At the r2SCAN+rVV10 level, WOCl4 (tungsten(VI) oxytetrachloride) in I4 (remark: the highest polar mode's) shows a TO phonon at Γ of 834 cm⁻¹.
According to BLYP, hexagonal close-packed thulium has a longitudinal speed of sound of 3.01 km/s, a transverse speed of sound of 1.77 km/s and a Debye temperature of 186 K. Experimentally, it has a longitudinal speed of sound of 3.02 km/s, a transverse speed of sound of 1.809 km/s (293 K) and a Debye temperature of 200 K (low-temperature limit).